Calculated properties

compound & space group & method & volume per atom [Å^3/atom] \\
\hline
V$_4$GaC$_2$P & #187 & HSE & 11.2 \\
LiZn$_2$GaO$_4$ & #121 & GGA-PBEsol & 11.3 \\